Computed values

Crystal & Space group & System & Theory & Remark & Result \\
\hline
amorphous In-Zn oxide (In:Zn = 1:5) & - & O atom (bonded to 4 Zn; 2.50 Å from the defect) at interstitial H (charge -1; as H on metal; nearest metals Zn at 1.7 Å, In at 1.9 Å, Zn at 2.7 Å, Zn at 2.8 Å and Zn at 3.0 Å) & HSE06 on r²SCAN geometries & such values missed their lab check; a learned potential made the glass; usually not the lowest form at this charge; includes a lasting rearrangement of the glass & oxygen-17 quadrupolar coupling C_Q -1.76 MHz \\
surface reaction Ni(tmeda)Cl2(a) + Al(C2H5)2(a) → Ni(tmeda)Cl(a) + Al(C2H5)2Cl(a) on a slab of Al-terminated NiAl(100) & - & tmeda: tetramethylethylenediamine & optB88-vdW//rev-vdW-DF2 & the same calculation in rev-vdW-DF2 missed its lab check; further bonds break past the saddle & Ea relative to separately adsorbed reactants 0.28 eV \\
one Ir adatom on strained Al(111) (εxx = εyy = +3%) & - & - & transition-state theory on RPBE & not checked against measurements; the adatom is metastable, as it's lower once it enters or rearranges the surface; it's partly embedded in the top layer; the prefactor is assumed, and may be tenfold off & adatom hop rate per path along the easy diffusion direction at 25 °C 2000 s⁻¹; adatom hop rate per path along the easy diffusion direction at 100 °C 210000 s⁻¹; adatom hop rate per path along the easy diffusion direction at 250 °C 4.3e+07 s⁻¹; adatom hop rate per path along the easy diffusion direction at 400 °C 8.8e+08 s⁻¹ \\
monoclinic HfO2 & P2_1/c & strontium dopant on a hafnium site neighboring a sulfur dopant on an oxygen site, charge +1, spin 1/2, on the O site with 3 Hf at a mean 2.08 Å, about C1 symmetry, nucleus: Sr with 6 O at 2.25 to 2.51 Å and 1 S at 2.74 Å, part of the defect, 2.74 Å from the atom with the most spin & DFT-HSE06 & this charge is never the stable one; the isotropic part lacks core polarization & smallest-magnitude principal value of the ⁸⁷Sr hyperfine tensor 1.57 MHz; intermediate-magnitude principal value of the ⁸⁷Sr hyperfine tensor 1.74 MHz; ⁸⁷Sr hyperfine principal component Azz (largest in magnitude) -4.80 MHz \\
aqueous Si–N hydrolysis (cluster: Si(CH3)3-NHSiH3, model for: SiCN, reagent: H2O, assisting species: NH3) & - & plus 3 explicit H2O, etchant conc. 1 M, proceeding directly with no adduct on a path other than the lowest found & r²SCAN-D4/SMD//B3LYP-D4 & this method missed its lab check; ωB97M-V's Si-N barriers are far below those from measured etch rates & maximum Gibbs energy rise from the reactants or any minimum to a later transition state at 25 °C 113.0 kJ/mol \\
4H-SiC & - & hydrogen interstitial neighboring an arsenic dopant on a silicon site, Si k-site, spin moment 0 μB at q = +2, 1 μB at q = +1, not the ground-state structure at q = +2 but a metastable one & HISS & one charge is never the lowest (negative U); the pair isn't bound at some charges; such values missed their lab check & E_rel (q = +2, from the q = +1 geometry) 1.59 eV \\
barium-doped ZrO2, antipolar orthorhombic phase (Pbca), 6.25% of cation sites doped, 3.12% of oxygen sites vacant as compensation & - & epitaxial constraint: polar phase (001), biaxial strain +2%, orientation of lowest energy for this phase, 1 SQS, Zr30Ba2O62 & r²SCAN+rVV10 & not checked against measurements & shortest pseudocubic lattice parameter 4.976 angstrom; bpc (apc ≤ bpc ≤ cpc) 5.157 angstrom; max(apc, bpc, cpc) 5.422 angstrom \\
first transition state (TS1) in the aqueous reaction of H2O with AlCl2(H2O)-AsH2 (AlAs model cluster, Al-As bond cleavage) & - & 3 further explicit waters, in pure water, hydrolysis; at this point: H transfer & ωB97M-V/SMD//B3LYP-D4 & - & Wiberg bond index of the Al–As bond to the leaving group 0.73; IAO atomic charge at the Al centre 1.03 e; leaving As atom charge (IAO) 0.03 e \\
galena (PbS) & Fm-3m & silver interstitial & DD-RSH-CAM + a hydrogenic model with r²SCAN's band mass & a lower state may be missing; spin-orbit coupling matters here, and is left out; less sure for a partly filled d or f shell; this method missed its lab check & (+/0) thermodynamic transition level above the valence band edge 0.59 eV; (+/0) thermodynamic transition level below the conduction band edge 0.00 eV \\
HCl + Zn(OH)(SH)(H2O)2 reaction yielding H2S + ZnCl(OH)(H2O)2 in water & - & 1 M undissociated species in pure water, implicit solvent only & r²SCAN-D4/SMD//B3LYP-D4 & checked against only a few measurements & Gibbs free energy change for the reaction at 25 °C -55.3 kJ/mol \\
Ta(110) with 3.3 Br per nm² on its terrace & - & etch step *TaBr + *Br → TaBr2(g) (the Ta is an adatom, and takes Br from the terrace), 1.23 nm² cell & rev-vdW-DF2//r²SCAN+rVV10 & not checked against measurements; the open-shell product is less sure & desorption energy (E_des) of the gas-phase product 5.44 eV; desorption energy of the gaseous product relative to its most stable adsorbed state found 5.79 eV \\
a single Co adatom on Cu(100) with Ga in a quarter of its top layer & - & - & transition-state theory on PBEsol with r²SCAN+rVV10's prefactor & not checked against measurements; the added element's arrangement is assumed; the prefactor is assumed, and may be tenfold off & rate per path of the adatom exchange mechanism with a surface-layer atom at 25 °C 61000 s⁻¹; rate per path of the adatom exchange mechanism with a surface-layer atom at 100 °C 2.2e+06 s⁻¹; rate per path of the adatom exchange mechanism with a surface-layer atom at 250 °C 1.4e+08 s⁻¹; rate per path of the adatom exchange mechanism with a surface-layer atom at 400 °C 1.3e+09 s⁻¹ \\
the reaction MoO2* → MoO* + O* on Mo(110) precovered with 7.1 C per nm² & - & 1.12 nm² cell & harmonic transition-state theory on rev-vdW-DF2 & this method missed its lab check on clean surfaces' barriers; the surface itself rearranges; the layer rearranges into a higher form than its reference, and a lower one may exist; the layer rearranges into a lower form than its reference; the layer has a lower arrangement that the search missed; the search may have missed a lower arrangement of the layer; may include a further rebuilding of the surface & common logarithm of the rate constant of the back reaction in s⁻¹ per site, at 300 °C and unit coverages -6.2 \\
wurtzite ZnO & - & gold dopant on a zinc site, charge state +1, off-center Au, free-carrier scattering neglected, defect concentration 1×10²⁰ cm⁻³ & r²SCAN + T-matrix and Boltzmann transport & this method missed its lab check on dopants that give free carriers; the defect's scattering is probably a little low; sensitive to a small gap between the defect's levels & 300 K lattice thermal conductivity k⊥c 24.6 W/mK; lattice thermal conductivity along the c axis at room temperature 29.2 W/mK \\
cubic AlIr & Pm-3m & vacancy-assisted silver migration, substituting for Al, as a complex with a vacant Al site & RPBE on r²SCAN geometries & the same calculation in r2SCAN missed its lab check; may not be converged with the cell's size & Ea for diffusion at constant cv 2.56 eV \\
Si2H6 on fluorinated rutile SnO2(110) (4.7 terminal F and 4.7 bridging F per nm²) & - & coverage 0.78 per nm², reacted: split into SiH2F (with F from the surface, on F) and SiH4 (unbound), 1 Si-H and 1 Si-Si bonds opened and 1 Si-H bond formed & r²SCAN+rVV10 & not checked against measurements; electrons probably enter the slab's conduction band, so it's sensitive to the cell and method; depends on the slab's thickness; other products may be lower & E_ads for reactive adsorption from the gas phase (negative if exothermic) -1.93 eV \\
bare Ru(0001) & - & band of the Ni-C stretch of C bonded to Ni and O (one mode per cell) at the reacting site after the step Ni(CO)4 → Ni(CO)3* + CO*, 1.0 nm² cell & rev-vdW-DF2 & not checked against measurements; the product may have lower forms & integrated IR absorption intensity per cell, polarised along the surface normal 5.5 km/mol \\
reactant complex of the gas-phase reaction Hf(CH3)2Cp2 + Si(OH)(OSiH3)3 → Hf(CH3)2Cp(OH) + Si(OSiH3)3(cyclo[CHCHCHCHCH]) & - & singlet; second reactant: a molecular model of a lone silanol; surface modeled: silica & ωB97X-D3(BJ) & - & entropy relative to the separated reactants at 298 K and 1 bar -201.9 J/(mol K); Hirshfeld group charge Q of the atoms originating from the first reactant 0.06 e \\
Ta occupying Al sites at the coincidence-lattice interface of RuAl(110) against Ti-terminated TiN(111) & - & most energetically favourable site, 1 impurity atom per 1.64 nm², cell matching 13:21, misorientation 11.3°, strain on TiN 1.7%/-1.2% & DFT-r2SCAN & an idealized interface, with no sites tried inside the TiN & distance between the tantalum solute and its closest ruthenium neighbor 2.59 angstrom; distance between the tantalum solute and its closest aluminum neighbor 2.92 angstrom; net Bader charge of the Ta solute 1.39 e; Voronoi cell volume of the Ta solute 14.2 Å³ \\
tetragonal (P42/nmc) HfO2 with Lu on 6.25% of the cation sites and compensating vacancies on 1.56% of the O sites & - & clamped to the polar phase's (111) plane at +2% biaxial strain, in its own lowest orientation, one quasi-random Hf30Lu2O63 cell & DFT (LDA) & the same calculation in r2SCAN+rVV10 missed its lab check; the tetragonal cell is distorted, and is tetragonal only on average & one third of the trace of the static dielectric tensor at fixed strain 27.2; strain-clamped static relative permittivity normal to the film, c axis at about 55° to the normal 23.5; ε_min^S (static, smallest principal value) 19.8; intermediate principal static dielectric constant at constant strain 27.9; largest principal static εr at constant strain 33.8 \\
amorphous 2:1:2 indium-gallium-zinc oxide & - & In atom (bonded to 4 O; 3.79 Å from the defect) at interstitial H (charge -1; as H on metal; nearest metals Zn at 1.6 Å, In at 2.1 Å, In at 2.6 Å, In at 3.0 Å and In at 3.4 Å) & HSE06 on r²SCAN geometries & such values missed their lab check, which had only other elements; a learned potential made the glass; usually not the lowest form at this charge & quadrupole coupling constant C_Q of ¹¹⁵In 227 MHz \\
the reaction Al(CH3CH(CH2)CH3)(Cp)* → Al(CH3CH(CH2)CH3)* + (Cp)* on Al/Cu-terminated η2-CuAl(001) (axes b < c < a) & - & - & rev-vdW-DF2 & - & stretched Al-C bond length in the TS geometry (bond breaking) 3.11 angstrom; magnitude of the TS imaginary frequency with the slab atoms held fixed 31 cm-1; E_ZPE(TS) − E_ZPE(IS) -0.04 eV \\
amorphous 1:4:1 indium-gallium-zinc oxide & - & In atom (bonded to 6 O; to 5 O without the defect; 3.77 Å from the defect) at interstitial H (charge -1; as H on metal; nearest metals Ga at 1.8 Å, In at 1.9 Å, Ga at 2.8 Å, Ga at 3.0 Å and Zn at 3.2 Å) & DFT-r2SCAN & such values missed their lab check, which had only other elements; a learned potential made the glass; usually not the lowest form at this charge & quadrupole coupling constant C_Q of ¹¹⁵In 426 MHz; electric field gradient asymmetry parameter 0.39 \\
cubic GaP & F-43m & primary knock-on gallium atom, primary knock-on atom with 4 bonds to P, initial kinetic energy 13.1 eV, directed along [-1 1 0.2], 43° from head-on with a bonded neighbor, aimed 0.5 Å wide of the Ga atom 3.8 Å ahead, one 144-atom simulation at 0 K & r²SCAN molecular dynamics & - & E_kin of the PKA at 59.57 fs 2.45 eV; E_kin of the PKA at 88.94 fs 1.15 eV; E_kin of the PKA at 130.65 fs 0.38 eV; E_kin of the PKA at 196.67 fs 0.08 eV; E_kin of the PKA at 290.58 fs 0.13 eV; E_kin of the PKA at 436.68 fs 0.13 eV \\
Pd in place of one Si atom 3.3 Å below the Ni/Si-terminated NiSi(010) surface & - & axes b < a < c & BEEF-vdW on rescaled rev-vdW-DF2 geometries & the same calculation in rev-vdW-DF2 missed its lab check on pure metals & substitutional formation energy E_form (Pd supplied by solid palladium, Si removed to solid silicon) 0.84 eV; E_segr from a like site at 5.0 Å depth to this site (negative if exothermic) -0.54 eV \\
one Cu adatom on strained Ag(111) (εxx = εyy = +3%) & - & - & r²SCAN+rVV10 & - & shortest adatom–Ag bond length at the global-minimum site 2.52 angstrom; height above the topmost atom of the clean surface at the most stable adsorption site 1.80 angstrom; Bader charge at the most stable site 0.03 e; absolute Hirshfeld spin moment of the adatom at its most stable site 0.00 μ_B; energy in the hcp hollow less that in the fcc hollow 0.010 eV \\
C & Fd-3m & Ag on C's site, charge -2, spin 1/2, about Cs symmetry, nucleus: C with 4 C at 1.52 to 1.55 Å, 2.31 Å from the atom with the most spin & r²SCAN on HSE06 geometries & - & integrated spin magnetization in the atom's Voronoi volume 0.026 electrons \\
Ge(100)-2×1 saturated with one SH and one H per dimer (SH groups aligned on one side of the row) & - & band of the Ge-H stretch of GeH bonded to three Ge (one mode per cell) at the reacting site before the step S-H* + MoO2Cl2 → S-MoO2Cl* + HCl, 1.3 nm² supercell & r²SCAN+rVV10 & not checked against measurements & integrated IR absorption intensity per cell, polarised along the surface normal 14 km/mol \\
Si vacancy near the 4H-SiC/nitrided SiO2 interface, polar faces & - & 1.3 Å into the 4H-SiC from interface 2, the C face, (000-1), of 4H-SiC against nitrided SiO2, at a site bonded to 2 C + 2 N, Fermi level at the VBM of 4H-SiC, against Si & HISS & one site in one model; the defect moves or rebonds away from this site; includes a wider rearrangement of the stack; not converged with the cell's size; not checked against measurements & defect formation energy E_f for q = +2 1.38 eV; defect formation energy E_f for q = +1 3.24 eV \\
aqueous-phase acidic hydrolysis of the silicon–nitrogen bond by H3O⁺ in silicon nitride modeled as the SiF3-NHSiH3 cluster & - & 6 added explicit waters, c(etchant) = 1 mol/L, along the associative path & r²SCAN-D4/SMD//B3LYP-D4 & this method missed its lab check; no saddle was found, so a constrained structure stands in for it & Gibbs free energy change at 25 °C on going from the separated reactants to transition state 4 (breaking of the Si-N bond) -0.7 kJ/mol \\
cubic TiN & Fm-3m & stretched equally in all directions within (110), thickness unconstrained & DFT-r2SCAN & run without spin, though a magnetic state lies lower at the highest stress; past the first instability in r2SCAN & strain energy at 8% biaxial strain 200.2 meV/atom \\
α-cristobalite SiO2(101) with 4.9 single silanols per nm² & - & band of the O-H stretch of hydrogen-bonded OH bonded to Si (one mode per cell) at the reacting site after the step O-SiMe3* + HfCl4 → O-HfCl3* + SiMe3Cl (earlier: SiMe3(NMe2) binds at O-H and loses NMe2 as HNMe2), 1.6 nm² cell & r²SCAN+rVV10 & such values missed their lab check in r2SCAN+rVV10; the product may have lower forms; rough for a hydrogen-bonded group & anharmonic frequency (Morse estimate) 3418 cm-1 \\